crystal; symmetry; functional; result
ScRh6Sb4; P-6m2, no. 187; r2SCAN meta-GGA; "5p-projected electron count per Sb site in the occupied bands 3.3; Sb 5p-band center vs. EF (occupied states) -4.58 eV"
Ba2Pt4In3Sb; P-4m2, no. 115; r2SCAN meta-GGA; "5p-projected electron count per In site in the occupied bands 2.1; In 5p-band center vs. EF (occupied states) -3.02 eV; 5s-projected electron count per Sb site in the occupied bands 1.6; Sb 5s-band center vs. EF (occupied states) -9.76 eV; 5p-projected electron count per Sb site in the occupied bands 3.5; Sb 5p-band center vs. EF (occupied states) -3.51 eV"
CeFeBr6; P-31m, no. 162; r²SCAN+U+rVV10; "mean Bader charge on cerium atoms 2.01 e; mean Bader charge on iron atoms 1.22 e; mean Bader charge on bromine atoms -0.54 e"
Ba3CaSb2O6; P-3m1, no. 164; r2SCAN meta-GGA; "real part of the dielectric function at 633 nm 0.39; imaginary part of the dielectric function at 633 nm 4.0"